Calculated properties

single Pb atom on free-standing monolayer 1H-MoTe2 with a single Mo vacancy, as adsorbed by r2SCAN+rVV10 (remark: this method missed its lab check) → d⊥ from the sheet mid-plane 3.60 angstrom
one N atom on free-standing graphene with a six-atom hole (one ring) whose 6 rim atoms each carry one H, at the transition state for passing through by r2SCAN+rVV10 (remark: bonds of the sheet break open) → absolute height relative to the sheet midplane 0.00 angstrom, AIM atomic charge q(N) -1.35 e, N magnetic moment integrated in the PAW sphere 0.18 μB, shortest distance between the guest N and the C atoms of the sheet 1.32 angstrom, largest shift in position of a sheet atom 1.58 angstrom, sheet deformation energy 6.53 eV
one Xe atom on free-standing monolayer 1H-MoS2 with a hole of one ring (three Mo and three S columns), physically adsorbed by r2SCAN+rVV10 → absolute height relative to the sheet midplane 0.06 angstrom, in-plane distance from the defect centre 0.01 angstrom, AIM atomic charge q(Xe) 0.00 e, shortest distance between the guest Xe and the Mo atoms of the sheet 3.63 angstrom, largest shift in position of a sheet atom 0.04 angstrom, total m_spin 0.00 μB
one Cl atom + pristine 1L-MoS2 (1H phase, no substrate), where the atom lands by r2SCAN+rVV10 → absolute height relative to the sheet midplane 3.91 angstrom, AIM atomic charge q(Cl) -0.32 e, Cl magnetic moment integrated in the PAW sphere 0.40 μB, shortest distance between the guest Cl and the S atoms of the sheet 2.43 angstrom, largest shift in position of a sheet atom 0.05 angstrom, total m_spin 1 μB
single Hf atom on freestanding 1T-HfSe2 monolayer with two Se vacancies at nearest sites on opposite faces, as adsorbed by r2SCAN+rVV10 (remark: this method missed its lab check) → d⊥ from the sheet mid-plane 1.94 angstrom